Simulation summary

formula, space group, system, theory, remark, result
MgLaPt, "P4/nmm, #129", "silver substitutional on magnesium (AgMg), on 1 of 8 sublattice sites", TM, -, electronic DOS in a window of about ±0.4 eV centered on the Fermi energy 0.648 states/eV per atom
ScCuIn, P63/mmc, -, GGA-PBEsol, -, elastic stiffness c33 105.2 GPa; elastic stiffness c44 49.79 GPa; Poisson's ratio (Voigt–Reuss–Hill average) 0.283; longitudinal acoustic velocity (polycrystalline average) 4.707 km s⁻¹; aggregate shear-wave velocity VS 2.588 km s⁻¹; Debye characteristic temperature from elastic data 326.8 K
Ti7Al, "Fm-3m, #225", "neutral antisite aluminum on the titanium sublattice (AlTi) (next to 2 Al and 10 Ti), 32-atom supercell, Ti-rich conditions", optB88-vdW, doubtful: it includes the strain energy of another functional's geometry, formation enthalpy -0.2 eV
TiNb2Mo3, Amm2, "(010) surface, 4.6 Å film", GGA-PBEsol, -, electronic DOS in a window of about ±0.2 eV centered on the Fermi energy 1.319 states/eV per atom
MoVS3Se, "Pmm2, #25", -, rVV10, -, electronic DOS in a window of about ±0.4 eV centered on the Fermi energy 0.584 states/eV per atom
TiRhCuSn, "F-43m, #216", -, HSE, -, calculated smallest direct gap 1.567 eV; hole eff. mass (directional harmonic avg.) 0.598 m0
Si3CGe2, "Cm, #8", -, GFN1-xTB (tight binding), -, electronic DOS in a window of about ±0.4 eV centered on the Fermi energy 0.060 states/eV per atom
dicopper tin trisulfide (0 1 0), "Imm2, #44", 5.7 Å thick, HSE, -, electron affinity (EA) 4.4 eV
Zr2Ti5NiSi8, Pm, "neutral O interstitial, 32-atom cell", HISS, -, electronic DOS in a window of about ±0.4 eV centered on the Fermi energy 0.307 states/eV per atom
TiTaNbRh, P4mm, "Au substituting for Rh, 12.5% Au", MVS, -, electronic DOS in a window of about ±0.4 eV centered on the Fermi energy 0.739 states/eV per atom
RuWO5, Amm2, under -0.75% of biaxial strain in the (100) plane (on the ordered crystal's own axes), HSE, -, electronic DOS in a window of about ±0.4 eV centered on the Fermi energy 0.141 states/eV per atom
Sr2RhAuC, P4/mmm, -, HISS+SOC, -, atomic volume 23 Å3/atom
Ga3Al5P2As6, "R3m, #160", "magnesium substitutional on aluminum (MgAl) (site 4 of 5), on 1 of 15 sublattice sites", HSE, doubtful: it includes the strain energy of another functional's geometry, ΔE_sub 1.3 eV
Si2CN4, "Aea2, #41", "manganese substitutional on silicon (MnSi), 12.5% Mn doping", GGA-PBEsol, -, total spin magnetic moment of the cell 3 Bohr magnetons
NbAu5, "P2/m, #10", -, r²SCAN, -, atomic volume 18 Å3/atom
Ag4Ge2S4TeSe, "Cm, #8", -, WC, -, effective mass of electrons 0.09 m0